Crystal  System  Theory  Remark  ¹¹⁵In quadrupole coupling C_Q (eQV_zz/h) [MHz]
underdense amorphous InGaZnO$_4$ of density 4.75 g/cm³  In atom (bonded to 5 O; 3.81 Å from the defect) at an O vacancy holding one H (charge -1; as H on metal; the missing O was bonded to 3 In; nearest metals In at 1.6 Å, In at 1.9 Å, In at 2.1 Å, Zn at 3.0 Å and Zn at 3.3 Å)  LAK on r2SCAN geometries  such values missed their lab check, which had only other elements; a learned potential made the glass; it may ionize in a larger cell; metals trap two of the electrons, and in HSE06 such forms are almost never as stable as charge +1  454